Computed values

In2Ga2AlAs5(11-20) surface (space group R3m, rhombohedral), 6.2-Å-thick slab
functional: GGA-PBEsol
average nearest-neighbor distance: 2.480 Å
film thickness measured between the outermost atomic centers: 4.841 Å
shortest interatomic contact: 2.427 Å

In2AlP2As(11-20) surface (space group P3m1, trigonal), 6.2-Å-thick slab
functional: r2SCAN+D3(BJ)
VBM depth below vacuum: 5.53 eV

silicon, indium substitutional (In_Si), substitution level 1/32
functional: revPBE
remark: doubtful
substitution energy E_sub: 1.31 eV

B2NP(11-20) surface (space group R3m, rhombohedral), 7.2-Å-thick slab
functional: r²SCAN
average nearest-neighbor distance: 1.632 Å
film thickness measured between the outermost atomic centers: 6.609 Å
shortest interatomic contact: 1.475 Å

zircon-type ZrSiO4(110) surface, 7.0-Å-thick slab
functional: GGA-PBEsol
computed energy band gap: 4.22 eV
observed: bulk ZrSiO4 (body-centred tetragonal, I41/amd): band gap = 6.5 eV (approximate)

Pb2SSe(11-20) surface (space group R-3m, rhombohedral), 8.6-Å-thick slab
functional: HSE06@PBE
E_vac − E_CBM: 3.28 eV

anatase titanium dioxide
functional: GGA-PBEsol
lattice parameter along the a axis: 3.773 Å
c-axis lattice parameter: 9.552 Å
observed: a = 3.79, c = 9.51 Å (anatase)

tin monoxide, antimony substitutional on tin (Sb_Sn) in a sheet, with 25% antimony
functional: GGA-PBEsol
work function Φ: 2.89 eV

WGeSi (space group I4mm)
functional: PET-OMat-S (machine-learned potential)
C44: 142.2 GPa

Y2Lu2S5O (space group C2, monoclinic)
functional: r²SCAN
hole conductivity effective mass (directional harmonic mean): 1.073 m_e
enthalpy of mixing ΔH_mix from the R32 end members YLuO3 and YLuS3: 65.61 meV atom⁻¹

Ta2VN3 (space group P-6, hexagonal), hafnium substitutional on tantalum (Hf_Ta) (6-fold site), with 16.7% hafnium
functional: GGA-PBEsol
electronic density of states near the Fermi level (within about 0.4 eV): 0.166 states/eV per atom

antifluorite Mg2Sn (space group Fm-3m), Bi substituting for Sn, 1 in 8
functional: GGA-PBEsol
lattice parameter along the a axis: 6.768 Å
⟨dNN⟩ (dopant site, 8-fold coordination): 3.030 Å
relative variation of the volume per atom: 1.194 %

TeSO6 (space group R-3, rhombohedral), neutral missing sulfur atom (V_S), 32-site supercell, all Δμ = 0 relative to the elemental phases
functional: GGA-PBEsol
formation energy: 10.65 eV

Bi2FeRuO6 (space group R3, rhombohedral)
functional: r²SCAN
net magnetization: 0.48 Bohr magnetons per atom

Mg2Si (space group Fm-3m), neutral Mg-on-Si antisite, 24-atom cell
functional: HSE06
computed gap between the highest occupied and lowest unoccupied levels: 0.000 eV
total spin magnetic moment of the cell: 0.000 μ_B
largest local spin magnetic moment μ_spin: 0.000 μ_B

InGa4As5(100) surface (space group I-4, tetragonal), 18.2-Å-thick slab
functional: HSE06
computed energy band gap: 1.43 eV
observed: Ga0.8In0.2As (alloy, F-43m): band gap = 1.13 eV (film, 300 K, direct, epitaxial single crystal on (100) GaAs, n = 1e17 to 1e18 cm-3, electroreflectance)

3R-tungsten disulfide (space group R3m, rhombohedral), 2D sheet, 2 layers thick
functional: LDA+SOC
remark: doubtful
E_vac − E_CBM: 4.27 eV

GeSiO4(100) surface (space group P-421m, tetragonal), 8.7-Å-thick slab
functional: GGA-PBE
average nearest-neighbor distance: 1.776 Å
film thickness measured between the outermost atomic centers: 8.429 Å
shortest interatomic contact: 1.713 Å

MnCoPdNi (space group Pmmm)
functional: r²SCAN
electronic density of states near the Fermi level (within about 0.4 eV): 0.593 states/eV per atom
degree of spin polarisation around EF: -50.66 %
largest local spin magnetic moment μ_spin: 3.787 μ_B

AlNbN2Br2 (space group Pm, monoclinic), 2D sheet, thickness 1 layer
functional: LDA
remark: doubtful: it includes the strain energy of another functional's geometry
formation energy from the elements: -1.11 eV atom⁻¹

dinickel boride (space group I4/mcm, tetragonal)
functional: rSCAN
electronic density of states near the Fermi level (within about 0.4 eV): 0.615 states/eV per atom

CaBi2Pb (space group P4/mmm, tetragonal), silver substitutional on lead (Ag_Pb), with 12.5% silver
functional: LDA
electronic density of states near the Fermi level (within about 0.4 eV): 0.457 states/eV per atom

karrooite (MgTi2O5) (space group Cmcm), (001) surface, 5.1 Å film
functional: r2SCAN+rVV10
VBM depth below vacuum: 6.33 eV

SnGe (space group F-43m), (110) surface, 6.6 Å film, hydrogen-capped
functional: GGA-PBE
VBM depth below vacuum: 4.66 eV

MnCuAl4 (space group I422, tetragonal), neutral aluminum on the copper site (Al_Cu), 24-atom supercell
functional: GGA-PBE
mean radial displacement of the defect's first coordination shell (positive outward): 0.062 Å
maximum atomic displacement in the host lattice: 0.150 Å

antimony telluride (space group R-3m, rhombohedral), 2D sheet, 2 layers thick
functional: r2SCAN+D4
E_vac − E_CBM: 4.17 eV

Ti2CoNiSi2(100) surface (space group Pmn21, orthorhombic), 5.5-Å-thick slab
functional: PET-OMat-S (machine-learned potential)
surface energy: 2.39 J/m²

Cs2LiVS4(100) surface (space group Fddd, orthorhombic), 4.4-Å-thick slab
functional: revPBE
E_vac − E_CBM: 3.58 eV

Ti2AgCu(110) surface (space group P4mm, tetragonal), 4.5-Å-thick slab
functional: GGA-PBEsol
electronic density of states near the Fermi level (within about 0.2 eV): 1.282 states/eV per atom

SnSi2Ge (space group R3m)
functional: GGA-PBE
volume: 24.9 A^3/atom

ZrTiSe4 (space group P2/m, monoclinic), 2D sheet, 3 layers thick
functional: PBE+D3(BJ)
work function Φ: 5.35 eV

SnGe5Si2 (space group P3m1, trigonal), gallium substitutional on tin (Ga_Sn), substitution level 1/4
functional: GGA-PBE
substitution energy E_sub: -0.17 eV